DFT results

Q: What does HISS give for the (110) face of In₄Pd₅Hf in P4/mmm (7.0 Å film) (remark: doubtful)?
A: The density of states within about 0.2 eV of the Fermi level is 0.434 states/eV per atom.

Q: What does r2SCAN meta-GGA give for CuPtCo in P4mm?
A: The density of states within about 0.2 eV of the Fermi level is 0.639 states/eV per atom, the spin polarisation near the Fermi level is -46.90 % and the largest spin moment on one atom is 2.099 μB.